monoclinic WLuO4 (P2/c), at 5 gigapascals by PET-OMAD-S (machine-learned potential) => lowest optical phonon frequency at Γ (imaginary shown as negative) 44.34 1/cm
Cu2Al2SO3 (Cm) by SevenNet-0 (machine-learned potential) => lowest optical phonon frequency at Γ (imaginary shown as negative) 84.12 1/cm
In3Ga2P2Sb3 (R3m), +1% uniaxial strain along [0001] by r2SCAN => lowest optical phonon frequency at Γ (imaginary shown as negative) 29.28 1/cm
tetragonal Rh2TiGe2 (I4/mmm), biaxial ε∥ = +3%, (001) plane by r2SCAN => lowest optical phonon frequency at Γ (imaginary shown as negative) 30.39 1/cm
monoclinic CoAsO4 (C2/m), biaxial ε∥ = -2.4%, (100) plane by rVV10 => lowest optical phonon frequency at Γ (imaginary shown as negative) 219.4 1/cm
trigonal Al4GaInP6 (P3m1), (0001) plane strained biaxially by -3%, remaining dimensions unchanged by PBEsol => lowest optical phonon frequency at Γ (imaginary shown as negative) 41.08 1/cm, direction-averaged optical dielectric constant 8.948, orientationally averaged refractive index in the long-wavelength limit 2.991, birefringence n∥ − n⊥ relative to the optic axis 0.052
tetragonal GaPtRh2 (P4/mmm) by HSE06 => lowest optical phonon frequency at Γ (imaginary shown as negative) 111.8 1/cm
monoclinic SnThK2S4 (P2/m) by r2SCAN => lowest optical phonon frequency at Γ (imaginary shown as negative) 20.73 1/cm
HfSnSe2Te2 (P-3m1) by HSE06+D3(BJ) => lowest optical phonon frequency at Γ (imaginary shown as negative) 29.71 1/cm
monoclinic C3BrN (P21/m) by rVV10 (remark: doubtful: it relaxed to a cell whose proportions differ from the given one's by over 8%) => lowest optical phonon frequency at Γ (imaginary shown as negative) 40.36 1/cm
orthorhombic Li2SiSSe2 (Cmc21), at the lattice parameters of Li2GeSSe2 by HSE06 => lowest optical phonon frequency at Γ (imaginary shown as negative) 60.96 1/cm
trigonal Ga5InN5Sb (P3m1) by r2SCAN => lowest optical phonon frequency at Γ (imaginary shown as negative) 27.64 1/cm